crystal & symmetry & system & functional & remark & result \\
\hline
beta-silicon nitride & - & Ir_Si defect, direction-averaged, q = +1, n_def = 1e20 cm⁻³, carrier-phonon scattering not included & PBEsol (partly with r²SCAN force constants) + T-matrix and Boltzmann transport & the same calculation in r2SCAN missed its lab check on dopants that give free carriers; the defect's scattering is probably a little low; this method makes the pure crystal's conductivity far too high; a defect's relative effect may be much too large & lattice thermal conductivity reduction at 300 K 72 % \\
gas-phase abstraction Sc(acac)3 + OH → Sc(CH3C(O)CHC(CH2)O)(acac)2 + H2O & - & acac: acetylacetonate & ωB97M-V//ωB97X-D3(BJ) & - & Eckart tunnelling factor κ at 100 °C for the highest TS 1; Eckart tunnelling factor κ at 200 °C for the highest TS 1; Eckart tunnelling factor κ at 300 °C for the highest TS 1; Eckart tunnelling factor κ at 400 °C for the highest TS 1 \\
diamond cubic Si & Fd-3m & In on Si's site next to Te on Si's site, charge 0, spin 1/2, about C3v symmetry, nucleus: Si with 4 Si at 2.35 to 2.36 Å, 3.63 Å from the atom with the most spin, mean of 6 alike & r²SCAN on HSE06 geometries & the cell is far too small for this state; the isotropic part lacks core polarization & isotropic hyperfine constant a(²⁹Si) -11.1 MHz; ²⁹Si dipolar hyperfine coupling T (A∥ = a_iso + 2T) -0.58 MHz \\
amorphous InGaZnO_x (In/Ga/Zn molar ratio 2/3/1) & - & Zn atom (bonded to 5 O; 2.76 Å from the defect) at an O vacancy holding two H (charge +2; as one H on metal and a hydroxyl; the missing O was bonded to 1 In and 2 Ga; nearest metals Ga at 1.9 Å, In at 2.1 Å, Ga at 2.5 Å, In at 3.1 Å and Ga at 3.5 Å) & DFT (r2SCAN) & such values missed their lab check; a learned potential made the glass; the sign means little, as η is near 1 & nuclear quadrupole coupling constant C_Q of ⁶⁷Zn 16.8 MHz; quadrupolar asymmetry parameter ηQ 0.91 \\
Mn solute at the CSL-matched Mo(110)‖Ti(0001) interface & - & 1 solute per 1.05 nm², 15:14 surface unit cell match, twist angle 0.4°, Ti strain 1.4% and -0.6% & DFT (r2SCAN) & not checked against measurements; an idealized interface, with no sites tried inside the Ti; the partner has distorted; the host has moments that may be an artifact & free-surface segregation energy E_seg (substitutional site in bulk Mo → Ti fracture surface, negative if bound) -0.05 eV \\
reaction CoCp(CO)2* → Co(cyclo[CCHCHCHCH])(CO)2* + H* on Si-terminated CoSi2(111) precovered with 6.1 I per nm² & - & periodic surface cell of 1.49 square nanometres & rev-vdW-DF2 & this method missed its lab check on clean surfaces' barriers; the layer rearranges into a higher form than its reference, and a lower one may exist; the search may have missed a lower arrangement of the layer; it binds differently on the clean surface & ΔETS relative to the clean surface (gas-phase reference for both) 1.93 eV \\
HZO & Pc & Ga_Hf-V_O complex, polar orthorhombic phase, Hf and Zr in alternate (001) planes, charge 0, spin 1/2, on the O site with 2 Hf and 1 Zr at a mean 2.11 Å, about C1 symmetry, nucleus: O with 1 Hf at 2.03 Å, 1 Ga at 2.05 Å and 1 Zr at 2.15 Å, 2.05 Å from the atom with the most spin & hybrid DFT (HSE06) & this charge is never the stable one & ¹⁷O hyperfine coupling (Axx + Ayy + Azz)/3 -77.4 MHz; anisotropic ¹⁷O hyperfine coupling constant b (A∥ = a + 2b) -12.2 MHz; oxygen-17 quadrupole coupling constant (QCC) -2.55 MHz; electric field gradient asymmetry parameter 0.74; integrated spin magnetization in the atom's Voronoi volume 0.093 electrons; atomic s spin population ρs (PAW sphere) 0.009 electrons \\
amorphous InGaZnO_x (In/Ga/Zn molar ratio 3/2/1) & - & Ga atom (neighbours O at 1.83, 1.83, 1.84 and 1.88 Å; nearest metal Ga at 2.91 Å), sample 3, generated by quenching, no defect introduced & HSE06 ΔSCF on r²SCAN geometries & not checked against measurements; a learned potential made the glass & XPS chemical shift ΔEb of the Ga 2p level relative to its mean in the defect-free film -0.04 eV \\
α-alumina & R-3c & Y_Al-O_i complex, most stable configuration of each charge state & DFT (r2SCAN) & not checked against measurements & V_rel (q = +2, EF = VBM) 24.5 Å³; charge-state +2 relaxation volume, Fermi level pinned to the conduction band edge 40.4 Å³ \\
bare Cu(111) slab & - & O atom (bonded to C and Si, and to Cu of the surface; one of 2 alike) of intact adsorbed Si(nPr)(OMe)3, areal coverage of 0.67 per square nanometer & RPBE ΔSCF on r²SCAN+rVV10 geometries & not checked against measurements & core-level O 1s binding-energy shift (relative to O bonded to C and Si in gaseous Si(nPr)(OMe)3, after adding the adsorbate-free surface's work function) -0.34 eV \\
adsorbate-free Al(110) & - & recoil ejection of Al from the surface, out-of-plane outward kick to Al, surface bonds 11 Al-Al, 1.28 Å below the highest atom, 0.90 nm² cell, T 0 K & r²SCAN molecular dynamics & this method missed its lab check on differences between elements' cohesive energies; it passes close to another atom & threshold recoil energy 5.26 eV; ratio of threshold recoil energy to frozen-atom removal energy 1.22 \\
amorphous InGaZnO_x (In/Ga/Zn molar ratio 1/3/6) & - & O atom (bonded to 1 In, 2 Ga and 1 Zn; 2.86 Å from the defect) at an O vacancy holding one H (charge +1; as H on metal; the missing O was bonded to 2 Ga and 1 Zn; nearest metals Ga at 1.8 Å, Ga at 1.8 Å, Zn at 2.6 Å, Zn at 3.2 Å and Ga at 3.4 Å) & HSE06 on r²SCAN geometries & such values missed their lab check; a learned potential made the glass; the sign means little, as η is near 1 & C_Q(¹⁷O) -4.53 MHz \\
freestanding HfO2 membrane with (-111) faces and 6 cation layers, derived from the monoclinic P21/c polymorph & - & surface loading of 2 H2O for every 44 Å² of each face & r²SCAN+rVV10 & this method missed its lab check & γ_surf (mean of both faces, relative to the crystal and free H2O at 0 K) 0.4 J/m2; ΔE per adsorbed H2O with respect to the clean film (negative when adsorption is favored) -1.566 eV \\
fluorinated bixbyite Y2O3(111), with 9.3 F per nm² & - & etch step *YF3 + HF(g) → *YF3-F + H (on 1 O), where F is shared with Y (HF splitting its H-F bond), 1.94 nm² cell & r²SCAN+rVV10 & the surface has many forms, and lower ones may exist; charges from the smooth valence density & partial charge (Bader) on the reacting oxygen at the transition state -1.45 e; partial charge (Bader) on the reacting yttrium at the transition state 2.30 e; partial charge (Bader) on the reacting fluorine at the transition state -0.81 e; partial charge (Bader) on the reacting hydrogen at the transition state 0.75 e \\
CH2OH adsorbed on Ru(0001) precovered with 3.1 Me-amd per nm² & - & 1.59 nm² cell, Me-amd: N,N'-dimethylacetamidinate & rev-vdW-DF2 & - & sum of net atomic Bader charges over the adsorbate -0.34 e; ΔWF on adsorption -0.08 eV; highest-frequency harmonic mode of the adsorbate 3143 1/cm \\
Si on Hf's site near the interface of monoclinic HfO2(001) on amorphous SiO2 & - & 3.9 Å into monoclinic HfO2 from interface 1, site bonded to 7 O & TASK & one site in one model; a metastable level in HSE06; the same calculation in HSE06 missed its lab check & E(0/-1) − Ev, m-HfO2 4.92 eV; E(-1/-2) − Ev, m-HfO2 4.74 eV \\